crystal & space group & functional & density of states at the Fermi level [per eV per atom] \\
\hline
orthorhombic GaMg$_{2}$Si & Amm2, No. 38 & DFT (r2SCAN) & 0.16 \\
tetragonal Ga$_{3}$MgRh$_{4}$Sr$_{2}$ & P$\bar{4}$m2, No. 115 & DFT (r2SCAN) & 0.34 \\
monoclinic AuBr$_{8}$Mn$_{2}$ & C2/m, No. 12 & r2SCAN+U+rVV10 & 0.23 \\
tetragonal Pd$_{6}$ZnZr & P4/mmm, No. 123 & DFT (r2SCAN) & 0.52 \\
orthorhombic PdYbZn & Pnma, No. 62 & DFT (r2SCAN) & 0.67 \\
tetragonal CoGeNiTi & I$\bar{4}$m2, No. 119 & DFT (r2SCAN) & 0.37 \\
monoclinic CaIn$_{2}$Pt$_{2}$ & P2$_{1}$/m, No. 11 & DFT (r2SCAN) & 0.40 \\
Y6Al2CO & Fm-3m & DFT (r2SCAN) & 0.41 \\
Mg3Ag4Al & I4/mmm & DFT (r2SCAN) & 0.21 \\
tetragonal As$_{3}$La$_{4}$N$_{2}$Sr$_{2}$ & I4/mmm, No. 139 & r2SCAN+rVV10 & 0.24 \\
orthorhombic Fe$_{4}$Si$_{4}$Ti$_{3}$ & Immm, No. 71 & DFT (r2SCAN) & 0.52 \\
Lu3Pd4 & R-3 & DFT (r2SCAN) & 0.36 \\
Sr2Au3Ga6 & P-62m & DFT (r2SCAN) & 0.37 \\
monoclinic Ge$_{2}$PdZr$_{2}$ & C2/m, No. 12 & DFT (r2SCAN) & 0.48 \\
orthorhombic La$_{2}$NiNpS$_{5}$ & Cmc2$_{1}$, No. 36 & DFT (r2SCAN) & 0.39 \\
tetragonal Al$_{2}$Sc$_{3}$ & P4$_{2}$/mnm, No. 136 & DFT (r2SCAN) & 0.70 \\